Calculations on the 12 non-hydroxyl O atoms (those within 4 Å of the defect) at interstitial H (charge -1; as a hydroxyl; nearest metals In at 2.6 Å, In at 2.7 Å, In at 2.7 Å, In at 2.7 Å and In at 2.9 Å) in glassy In2O3 with r²SCAN (remark: not checked against measurements; a learned potential made the glass; it may ionize in a larger cell; metals trap two of the electrons, and in HSE06 such forms are almost never as stable as charge +1; without the cell's charged background, about 0.2 eV higher per unit of positive charge) yield a mean initial-state O 1s binding-energy shift (relative to the same atoms without the defect) of 0.01 eV. Calculations on TiO2-ended tetragonal SrTiO3(001) after HF adsorption at 5.0 per nm² on the bare surface (1.21 nm² cell) with rev-vdW-DF2//r2SCAN+rVV10 (remark: a rebuilt layer, which a real surface needn't reach) yield a shift of the vacuum level from the unmodified surface (against the potential deep in the slab) of 0.31 eV. With rev-vdW-DF2, we obtain for CH3CC* → CH2CC* + H* on η2-CuAl(001) (Al/Cu-terminated, axis convention b < c < a) (remark: not checked against measurements) a reaction energy (each species adsorbed separately) of 0.06 eV. With r2SCAN+rVV10, we obtain for the reaction Zn-O-H* + SiH(NMe2)3 → Zn-O-SiH(NMe2)2* + HNMe2 (next cycle's ligand exchange; following O-H* + ZnMe2 → O-ZnMe* + CH4 and then O-ZnMe* + H2O → O-Zn(OH)* + CH4; the grafted Zn is bonded to one O and one OH of the surface) on α-cristobalite SiO2(101) with a single-silanol surface concentration of 4.9 × 10¹⁴ cm⁻² (1.63 nm² cell) (remark: this method missed its lab check on barriers; a higher saddle may lie on the way; the barrier may be largely the molecule's release from another site; the reference surface relaxed to a lower form) a transition-state energy (relative to the separated reactants) of -0.67 eV. With DD-r2SCAN, we obtain for Ti on Hf's site next to Y on Hf's site in monoclinic HfO2 [P21/c] (in its lowest form at each charge) (remark: not checked against measurements) a relaxation volume (charge -1, Fermi level at the valence band top) of 3.8 Å³, a relaxation volume (charge -1, Fermi level at the conduction band bottom) of 2.6 Å³, a slope of the formation energy with tensile biaxial strain in the (001) plane (charge -1, Fermi level at the valence band top) of -30 meV/% and a slope of the formation energy with tensile strain under uniaxial stress along [100] (charge -1, Fermi level at the valence band top) of -58 meV/%. Calculations on MgZnO2 (Pmc21) with 6.25% of the Mg sites occupied by Nb (1.3×10²¹ cm⁻³) (ordered alloy, periodic array of neutral dopants, at the undoped r2SCAN lattice, no spin-orbit coupling) with HSE06 on r2SCAN geometries (remark: this method missed its lab check) yield a computed change in the band gap (undoped host with as many electrons in jellium) of -0.164 eV, a rise of the absorption edge (undoped host with as many electrons in jellium) of 0.994 eV, an optical effective mass (undoped host with as many electrons in jellium) of 0.473 m_e and a unscreened plasma energy (undoped host with as many electrons in jellium) of 1.96 eV. With r²SCAN, we obtain for one added atom of sodium in TaB2 [No. 191] (having taken the site of one B, which it pushed off) a magnetic moment of Na of 0 μB, a relaxation volume of 23.7 Å³, a shortest Na-B distance of 2.06 Å and a shortest Na-Ta distance of 2.60 Å. With ωB97X-D3(BJ), we obtain for the gas-phase oxidative addition Ru(C2H5)Cp(CO) + CH3OH → RuH(C2H5)(CH3O)Cp(CO) (remark: a species has a lower, rearranged form; the path may end in a higher isomer of the product) a O-H distance (broken bond, in the product) of 3.27 Å and a O-H Mayer bond order (broken bond, in the product) of 0.00. Calculations on Ti substituting for Al at the coincidence interface of Al3Sc(111) with Ti-terminated TiN(111) (one solute atom per 0.87 nm², matched at 1:4 surface cells, rotated by 0°, TiN strained by -3.4% and -3.4%) with r²SCAN (remark: not checked against measurements; an idealized interface, with no sites tried inside the TiN; the conductor would break within itself first) yield a free-surface segregation energy from a substitutional site in bulk Al3Sc (negative if bound) (solute on the Al3Sc fracture surface) of 0.01 eV. With HSE06 on r2SCAN geometries, we obtain for an O atom (neighbours Zn at 1.96 Å (which has 4 O), Zn at 2.01 Å (4 O), Zn at 2.04 Å (4 O), In at 2.17 Å (3 O); 2.91 Å from the defect) at an O vacancy (charge 0; the missing O was bonded to 2 In and 2 Zn; nearest metals In at 1.7 Å, Zn at 1.9 Å, Zn at 2.1 Å, In at 2.9 Å and Zn at 3.2 Å) in indium zinc oxide (amorphous, 1 In per 5 Zn) (remark: such values missed their lab check; a learned potential made the glass; it may ionize in a larger cell) a quadrupole coupling C_Q of ¹⁷O of -0.86 MHz and a field-gradient asymmetry η of 0.42. Calculations on anatase TiO2 with 2 In for Ti and 1 W for Ti in 16 formula units (lowest arrangement found, stress-free, space group C2, the ideal anatase cell's axes a ≤ b, single domain at 0 K and fixed strain) with r2SCAN+rVV10 with PBEsol's Born charges and ε∞ (remark: this method missed its lab check; the cell is polar, so this may be a frozen ferroelectric's response) yield a mean static permittivity of 44.6, a static permittivity along a of 54.8, a static permittivity along b of 54.8 and a static permittivity along c of 24.1. With optB88-vdW//rev-vdW-DF2, we obtain for RuH2(PF3)2* on Al/Ru-terminated RuAl(110) (remark: the same calculation in rev-vdW-DF2 missed its lab check; a bond is so stretched that an adsorbate may be little more than its pieces; a ligand is bound by another atom than usual) a formation energy (against Ru(s), HF(g), PH3(g) and H2(g)) of -5.84 eV. Calculations on a C atom (in C2H5Zn; bonded to 2 H, C and Zn) of reacted ZnEt2 (split into C2H5Zn (on Cu and O) and C2H5O (with O from the slab, with no bond to the surface)) on pristine Cu2O(111) (coverage 0.81 per nm²) with HSE06 ΔSCF on r2SCAN+rVV10 geometries (remark: not checked against measurements; another termination may be more stable; the surface is metastable, as it has a lower form; includes a rearrangement of the slab; other products may be lower) yield a core-level C 1s binding-energy shift (relative to C bonded to 2 H, C and Zn in gaseous ZnEt2) of -0.12 eV. Calculations on a Si dangling bond (backed by two Si and one Ge, a model of the Pb1 centre) with N in place of the Si near the interface of SiO2 on Si0.75Ge0.25(001) strained to Si (1.0 Å into the Si0.75Ge0.25 from interface 1) with HISS (remark: one site in one model; shallow levels aren't counted) yield a stable charge across the gap of Si0.75Ge0.25 of 0.00 e. With LAK + defect scattering theory, we obtain for one added atom of yttrium in YAl2 [No. 227] (having taken the site of one Al, which it pushed off) (remark: not checked against measurements; less reliable, as a host atom has left its site) a residual resistivity in the dilute limit of 72.2 μΩ cm per at.%. Calculations on Si on B's site next to a vacancy of B in BN [F-43m] (charge +1, spin 3/2, about Cs symmetry, nucleus: Si with 4 N at 1.65 to 1.71 Å, part of the defect, 4.03 Å from the atom with the most spin) with r2SCAN on HSE06 geometries (remark: the isotropic part lacks core polarization) yield an isotropic ²⁹Si hyperfine coupling a of 3.89 MHz and an axial ²⁹Si hyperfine coupling b (A∥ = a + 2b) of -0.34 MHz. With LAK on r2SCAN+rVV10 geometries, we obtain for 2H-WSe2 (P63/mmc) with Sb on 6.25% of the Se sites (2.0×10²¹ cm⁻³) (bulk layered crystal, periodic array of neutral dopants, at the undoped r2SCAN+rVV10 lattice, no spin-orbit coupling) (remark: the same calculation in HSE06 missed its lab check) an optical effective mass along c (undoped host with as many holes in rigid bands) of 1.44 m_e and an optical effective mass perpendicular to c (undoped host with as many holes in rigid bands) of 0.738 m_e. Calculations on C at the O position in zincite (ZnO) (net spin 1 μB at charge +3 and 0 μB at charge +2, in a metastable form at charge +3) with DD-r2SCAN + one-dimensional multiphonon theory with HSE06 coupling (remark: one charge is never the lowest (negative U); the repulsion is overstated; such values missed their lab check badly, and real capture can be far faster) yield a direct multiphonon capture cross-section at 300 K (hole capture at charge +2) of 4.3e-21 cm². With PBEsol on r2SCAN geometries, we obtain for vacancy-mediated Os diffusion in Ta2N [No. 162] (on Ta's site, paired with a vacancy of Ta) (remark: not checked against measurements) a solute-vacancy binding energy (positive if they attract) of 0.59 eV. Calculations on the gas-phase insertion reaction of SiHCl with SiCl(CH3)3 giving CH3Si(CH3)2SiHCl2 with transition-state theory with Eckart tunneling on ωB97M-V//ωB97X-D3(BJ) (remark: this method missed its lab check on rates; may be far slower at low pressure) yield a log10 of the rate constant in cm³ molecule⁻¹ s⁻¹ (100 °C, high-pressure limit) of -17.8, a log10 of the rate constant in cm³ molecule⁻¹ s⁻¹ (200 °C, high-pressure limit) of -17.2, a log10 of the rate constant in cm³ molecule⁻¹ s⁻¹ (300 °C, high-pressure limit) of -16.7 and a log10 of the rate constant in cm³ molecule⁻¹ s⁻¹ (400 °C, high-pressure limit) of -16.4. Calculations on layered hexagonal phase of AlN containing zinc at 8.33% and germanium at 8.33% of the cation sites, constrained to stay flat (stress-free, one quasi-random Al40Zn4Ge4N48 cell) with HSE06 on r2SCAN+rVV10 geometries (remark: this method missed its lab check) yield a computed band gap (counting any defect levels) of 3.70 eV. Calculations on N on C's site next to interstitial N in 4H-SiC [P63mc] (on the quasi-cubic site of C, net spin 0 μB at charge +2 and 1 μB at charge +1) with HISS (remark: the pair isn't bound at some charges; such values missed their lab check) yield a vertical emission energy if radiative (electron capture at charge +2) of 2.50 eV, a vertical photoionization energy (electron release from charge +1) of 3.61 eV, a vertical emission energy if radiative (hole capture at charge +1) of 0.07 eV and a vertical photoionization energy (hole release from charge +2) of 1.18 eV. Calculations on the gas-phase protolysis WHCp2(OH) + H2O → WCp2(OH)2 + H2 with ωB97X-D3(BJ) yield a W-H distance (reacting bond in the first reactant) of 1.70 Å, a W-H Mayer bond order (reacting bond in the first reactant) of 0.90, a Hirshfeld charge on the W in the first reactant of 0.32 e, a H-O distance (reacting bond in the second reactant) of 0.96 Å and a H-O Mayer bond order (reacting bond in the second reactant) of 1.00. Calculations on an O atom (bonded to 1 Ga and 2 Zn; 3.53 Å from the defect) at an O vacancy (charge 0; the missing O was bonded to 2 Ga and 2 Zn; nearest metals Ga at 1.2 Å, Ga at 1.6 Å, Zn at 2.4 Å, Zn at 2.4 Å and Zn at 3.4 Å) in amorphous Ga-Zn oxide (Ga:Zn = 1:1) with HSE06 on r2SCAN geometries (remark: such values missed their lab check; a learned potential made the glass) yield a quadrupole coupling C_Q of ¹⁷O of 5.17 MHz. Calculations on gaseous TiCpBr3 (name: tribromo(cyclopentadienyl)titanium) with G0W0@ωB97X-D3(BJ)//ωB97X-D3(BJ) (remark: not checked against measurements) yield a binding energy of occupied level 13 (counted from the highest, with levels of like energy grouped) of 23.5 eV, a binding energy of occupied level 14 (counted from the highest, with levels of like energy grouped) of 23.6 eV and a binding energy of occupied level 15 (counted from the highest, with levels of like energy grouped) of 28.2 eV. Calculations on Ca at the Al position complexed with Y at the Al position in wurtzite AlN (charge +1, spin 1, about Cs symmetry, nucleus: Al with 4 N at 1.85 to 1.95 Å, 1.95 Å from the atom with the most spin, mean of 2 alike) with PBEsol on HSE06 geometries yield a quadrupole coupling eQVzz/h of ²⁷Al of 8.14 MHz and a net spin on the atom (in its Voronoi cell) of 0.002 electrons. Calculations on one B solute atom at a substitutional site 2.0 Å under the FM Ni(111) surface with rev-vdW-DF2 (remark: this method missed its lab check on pure metals) yield a substitution energy (B taken from gaseous BH3 minus 3/2 H2, Ni returned to ferromagnetic solid Ni) of -0.53 eV and a segregation energy (from the like site 4.0 Å deep, negative if this site is favored) of -0.14 eV. Calculations on TaN [No. 189] (ε-phase structure, in tension along [2-1-10], other stresses relaxed) with r²SCAN yield a true tensile stress (at 1% tensile strain) of 4.57 GPa, a true tensile stress (at 2.5% tensile strain) of 11.2 GPa, a true tensile stress (at 5% tensile strain) of 21.6 GPa, a true tensile stress (at 7.5% tensile strain) of 30.9 GPa, a true tensile stress (at 10% tensile strain) of 39.3 GPa and a true tensile stress (at 12.5% tensile strain) of 46.5 GPa. With r2SCAN+rVV10, we obtain for the reaction AsCl3(g) → AsCl2* + Cl* (dissociative adsorption) at the two atoms of one dimer (bare Ge and bare Ge) on hydrogen-passivated (2×1) reconstruction of the germanium (001) surface, outside the reaction site (2.56 nm² cell) a zero-point correction to the activation barrier (from the adsorbed state) of -0.01 eV, a zero-point correction to the transition-state energy (relative to the separated reactants) of 0.00 eV, a zero-point correction to the adsorption energy before reaction of 0.01 eV and a zero-point correction to the reaction energy (from the separated reactants to the product) of 0.03 eV. Calculations on the reaction Ti(NH2)Cp2* → Ti(NH2)(Cp)* + (Cp)* on N/Ti-terminated TiN(100) with rev-vdW-DF2 yield a Ti-C distance in the transition state (breaking bond) of 3.07 Å, a magnitude of the transition state's imaginary frequency (rigid slab) of 94 cm-1, a net Bader charge on the adsorbate in the transition state of -0.40 e and a zero-point correction to the forward barrier of -0.01 eV. With r2SCAN-D4//ωB97X-D3(BJ), we obtain for the reaction Sn(N(CH3)2)4(g) + Si2H6(g) → Sn(N(CH3)2)3(SiH3)(g) + SiH3N(CH3)2(g) (remark: not checked against measurements) a reaction enthalpy at 298 K of -67.0 kJ/mol. Calculations on an O vacancy close to the SiO2/Si0.25Ge0.75(001) interface, with unstrained Si0.25Ge0.75 (0.1 Å into the Si0.25Ge0.75 from interface 1, total charge 0, reaction: Si-Si + HF → Si-F + H-Si) with r2SCAN+rVV10 (remark: one path at one site in one model; an end point may not be fully relaxed; the path dips below its start; not checked against measurements) yield a forward barrier of 1.73 eV.